When a TiBe$_4$(116) slab (space group I4/mmm, no. 139) is calculated with r2SCAN, the vacuum work function is 3.7 eV.